Computed values

| formula | case | theory | remark | removal energy (at the easiest site found, with any ligands taken from the surface) [eV] |
|---|---|---|---|---|
| GaAs(110) slab, initially bare, with O surface coverage of 17.7 atoms per square nanometre | removal of one surface atom as Ga(g), surface unit cell of 1.35 nm² | rev-vdW-DF2//r2SCAN+rVV10 | not checked against measurements; a rebuilt layer, which a real surface needn't reach; an upper bound | 5.87 |
| diamond(100)-(2×1), with one H on each dimer atom, after replacing 7.9 H per nm² by Cl | removal of one surface atom as CCl2(g), surface unit cell of 1.01 nm² | RPBE//r2SCAN+rVV10 | not checked against measurements; an upper bound | 7.79 |
| germanium (100)-(2×1) with a single hydrogen on each dimer atom, after 1.6 H per nm² are replaced by fluorine | removal of one surface atom as GeF(g), surface unit cell of 1.28 nm² | rev-vdW-DF2//r2SCAN+rVV10 | not checked against measurements; an upper bound | 4.25 |
| In0.5Ga0.5As(110) slab, initially bare, with Cl surface coverage of 5.5 atoms per square nanometre | removal of one surface atom as InCl(g), surface unit cell of 1.46 nm² | HSE06//r2SCAN+rVV10 | not checked against measurements; a rebuilt layer, which a real surface needn't reach; an upper bound; the alloy is an ordered stand-in | 1.93 |
| initially unpassivated 4H-SiC(11-20) with 7.5 nm⁻² adsorbed Br | removal of one surface atom as CBr4(g), surface unit cell of 1.07 nm² | HSE06//r2SCAN+rVV10 | not checked against measurements; an upper bound | 7.01 |
| initially clean (100) surface of cubic TaN after 7.8 N per nm² were each replaced by 3 F | removal of one surface atom as TaF5(g), surface unit cell of 0.77 nm² | rev-vdW-DF2//r2SCAN+rVV10 | not checked against measurements; a rebuilt layer, which a real surface needn't reach; an upper bound; r2SCAN+rVV10's magnetism here may be an artefact; the slab may be too thin; the starting surface has a lower form | 5.15 |
| GaN(0001), with NH2 on three in four of the top Ga atoms and NH3 on the rest, after replacing 2.9 NH2 per nm² by Cl | removal of one surface atom as GaCl3(g), 1.05 nm² cell | HSE06//r2SCAN+rVV10 | not checked against measurements; an upper bound; the polar slab has an unscreened field | 6.42 |
| F-modified m-ZrO2(001) with 7.5 nm⁻² bridge-bonded F, after 2:1 F-for-O substitution of 2.8 O nm⁻² | removal of one surface atom as ZrF4(g), surface unit cell of 1.07 nm² | rev-vdW-DF2//r2SCAN+rVV10 | not checked against measurements; a rebuilt layer, which a real surface needn't reach; an upper bound | 3.83 |
| Si(111)(2×2) + 2.6 Br/nm², adsorbed on the bare adatom–rest-atom surface | removal of one surface atom as SiBr4(g), surface unit cell of 1.53 nm² | rev-vdW-DF2//r2SCAN+rVV10 | not checked against measurements; an upper bound | 4.91 |
| initially bare Si0.5Ge0.5(100), with buckled dimers (p(2×2)), after adsorbing 6.5 Cl per nm² | removal of one surface atom as GeCl(g), 1.23 nm² cell | RPBE//r2SCAN+rVV10 | not checked against measurements; an upper bound; one random arrangement of the alloy | 3.72 |
| initially bare Ru(10-10), after adsorbing 6.5 Br per nm² | removal of one surface atom as RuBr3(g), 0.92 nm² cell | rev-vdW-DF2//r2SCAN+rVV10 | not checked against measurements; an upper bound; its electronic state is in doubt; r2SCAN+rVV10's magnetism here may be an artefact | 8.39 |
| N/NiSi(010) (coverage 14.2 atoms nm⁻², clean starting surface, Pnma cell with b shortest) | removal of one surface atom as Ni(g), surface unit cell of 1.13 nm² | r2SCAN+rVV10 | not checked against measurements; a rebuilt layer, which a real surface needn't reach; an upper bound; the starting surface has a lower form | 4.86 |